Simulation summary

Q: What does r2SCAN give for monoclinic Nb3Os2CuSn3 (Cc)?
A: The shear modulus is 71 GPa and the Young's modulus is 185 GPa.

Task: estimate the VASP (PBE) result for NV⁻ in diamond with cap Si+Si+Si.
Answer: zero-field splitting D 2555 MHz, rhombic splitting E 1.16 MHz, contact coupling a of ¹³C at C1 81.8 MHz and dipolar coupling b of ¹³C at C1 26.4 MHz

Q: What does r2SCAN+rVV10 give for tetragonal CaCuN (P42/mmc)?
A: The density is 4.34 g/cm³, the energy above competing phases is -57 meV/atom and the cohesive energy is 4.40 eV/atom.

Task: estimate the r2SCAN result for MnP-type tungsten phosphide.
Answer: mean surface energy of the equilibrium shape 1.64 J/m², share of the equilibrium shape on its main form of face 50 %, flatness of the equilibrium shape 1.09, elongation of the equilibrium shape 1.01, sphericity of the equilibrium shape 0.89 and formation energy of a 5 nm particle -0.193 eV per atom